Mo2(PO4)3 (P1) | r2SCAN+U | VB effective density of states at room temperature: 1.9e+20 cm^-3 | ΔE to next VB (same spin): 0.05 eV | ΔE to VB top of opposite spin: 1.47 eV
C₁₁H₁₆Cl₃N₃OV (P2₁) | r2SCAN+rVV10 | VB effective density of states at room temperature: 9.4e+20 cm^-3 | ΔE to next VB (same spin): 0.00 eV | ΔE to VB top of opposite spin: 1.09 eV
Na3Sc2USe6 (C2/m) | r2SCAN | VB effective density of states at room temperature: 2.4e+20 cm^-3 | ΔE to next VB (same spin): 0.00 eV | ΔE to VB top of opposite spin: 1.86 eV
NaW₆CCl₁₈ (P1) | r2SCAN+U+rVV10 | VB effective density of states at room temperature: 3.7e+20 cm^-3 | ΔE to next VB (same spin): 0.02 eV | ΔE to VB top of opposite spin: 0.17 eV
ordered Rb₁.₅Li₀.₅PuS₃ (C2/m) | r2SCAN+rVV10 | VB effective density of states at room temperature: 6e+19 cm^-3 | ΔE to next VB (same spin): 0.02 eV | ΔE to VB top of opposite spin: 0.78 eV
Rb₃PbCr₂Br₉ (Cm) | r2SCAN+U+rVV10 | VB effective density of states at room temperature: 5.4e+19 cm^-3 | ΔE to next VB (same spin): 0.36 eV | ΔE to VB top of opposite spin: 1.67 eV
Cs₃NaCr₂Cl₉ (P3̄m1) | r2SCAN+U+rVV10 | VB effective density of states at room temperature: 6.9e+19 cm^-3 | ΔE to next VB (same spin): 1.53 eV | ΔE to VB top of opposite spin: 1.92 eV
Cs₂RbOsO₄ (C2) | r2SCAN | VB effective density of states at room temperature: 6.8e+20 cm^-3 | ΔE to next VB (same spin): 1.65 eV | ΔE to VB top of opposite spin: 1.47 eV
MoP₂O₇ (Pa3̄) | r2SCAN+U | VB effective density of states at room temperature: 1.5e+21 cm^-3 | ΔE to next VB (same spin): 0.00 eV | ΔE to VB top of opposite spin: 1.62 eV
CaCrF₆ (R3̄) | r2SCAN+U | VB effective density of states at room temperature: 1.9e+21 cm^-3 | ΔE to next VB (same spin): 0.00 eV | ΔE to VB top of opposite spin: 1.61 eV
C₁₁H₉Br₃Cu₂N₂O₂ (P1̄) | r2SCAN+rVV10 | VB effective density of states at room temperature: 7.8e+20 cm^-3 | ΔE to next VB (same spin): 0.00 eV | ΔE to VB top of opposite spin: 0.03 eV
TlBe₂CrF₈ (R3̄) | r2SCAN+U | VB effective density of states at room temperature: 7.9e+20 cm^-3 | ΔE to next VB (same spin): 0.19 eV | ΔE to VB top of opposite spin: 0.01 eV
Mg₃Ni₃MnO₈ (R3̄m) | r2SCAN+U | VB effective density of states at room temperature: 1.9e+20 cm^-3 | ΔE to next VB (same spin): 0.00 eV | ΔE to VB top of opposite spin: 0.45 eV
BaCd₂CoF₈ (P2/m) | r2SCAN+U | VB effective density of states at room temperature: 9.7e+20 cm^-3 | ΔE to next VB (same spin): 0.06 eV | ΔE to VB top of opposite spin: 0.84 eV
C₁₆H₂₄N₂NiO₁₄S₂ (P1̄) | r2SCAN+rVV10 | VB effective density of states at room temperature: 4.7e+20 cm^-3 | ΔE to next VB (same spin): 0.04 eV | ΔE to VB top of opposite spin: 0.00 eV
Fr₂GdAgCl₆ (Fm3̄m) | r2SCAN+rVV10 | VB effective density of states at room temperature: 3.7e+20 cm^-3 | ΔE to next VB (same spin): 0.00 eV | ΔE to VB top of opposite spin: 0.04 eV
K₂UI₅ (Pnma) | r2SCAN+U | VB effective density of states at room temperature: 1.2e+21 cm^-3 | ΔE to next VB (same spin): 0.00 eV | ΔE to VB top of opposite spin: 1.17 eV
RbKMnCl₆ (P312) | r2SCAN+U+rVV10 | VB effective density of states at room temperature: 2.7e+21 cm^-3 | ΔE to next VB (same spin): 0.00 eV | ΔE to VB top of opposite spin: 0.01 eV
Ba₂InIrO₆ (C2/m) | r2SCAN | VB effective density of states at room temperature: 2e+20 cm^-3 | ΔE to next VB (same spin): 0.00 eV | ΔE to VB top of opposite spin: 0.33 eV
PuP4O12 (P-1) | r2SCAN | VB effective density of states at room temperature: 3.4e+20 cm^-3 | ΔE to next VB (same spin): 0.01 eV | ΔE to VB top of opposite spin: 0.31 eV
CaLaMnSnO₆ (P1) | r2SCAN+U | VB effective density of states at room temperature: 2.2e+19 cm^-3 | ΔE to next VB (same spin): 0.30 eV | ΔE to VB top of opposite spin: 1.49 eV
LiTl3Cr2Cl9 (P-3m1) | r2SCAN+U | VB effective density of states at room temperature: 1.6e+20 cm^-3 | ΔE to next VB (same spin): 1.31 eV | ΔE to VB top of opposite spin: 1.80 eV
Eu(BH₄)₂ (Pbcn) | r2SCAN | VB effective density of states at room temperature: 9.1e+20 cm^-3 | ΔE to next VB (same spin): 0.00 eV
MnV₃(PO₄)₆ (P1) | r2SCAN+U | VB effective density of states at room temperature: 8.8e+20 cm^-3 | ΔE to next VB (same spin): 0.95 eV | ΔE to VB top of opposite spin: 0.97 eV